Calculations on Ac2AgOsO8 (P-1) with r²SCAN yield a nearest-neighbour bond length d(Os–O) of 1.83 Å, a nearest-neighbour bond length d(Ag–O) of 2.03 Å and a nearest-neighbour bond length d(Ac–O) of 2.48 Å.
Calculations on NpY2Rb3Se6 (C2/m) with r2SCAN+rVV10 yield a nearest-neighbour bond length d(Y–Se) of 2.89 Å, a nearest-neighbour bond length d(Np–Se) of 2.95 Å and a nearest-neighbour bond length d(Rb–Se) of 3.38 Å.
Calculations on Bi2AcRb3O6 (P-3m1) with r²SCAN yield a nearest-neighbour bond length d(Bi–O) of 2.05 Å, a nearest-neighbour bond length d(Ac–O) of 2.48 Å and a nearest-neighbour bond length d(Rb–O) of 3.02 Å.
Calculations on Cu2NiMn (I4/mmm) with r²SCAN yield a d_NN(Cu–Cu) of 2.51 Å and a nearest-neighbour bond length d(Mn–Ni) of 2.51 Å.